LaAlO [P4/nmm], +2% (001) biaxial strain by PBEsol -> density of states within about 0.2 eV of the Fermi level 0.543 states/eV per atom, energy relative to the unstrained cell 5.876 meV/atom, mean in-plane stress, positive in tension 2.138 GPa
La4Rh2Cu3Au [Cm], -1% (001) biaxial strain by PBEsol -> density of states within about 0.2 eV of the Fermi level 0.631 states/eV per atom, energy relative to the unstrained cell 1.270 meV/atom, mean in-plane stress, positive in tension -0.858 GPa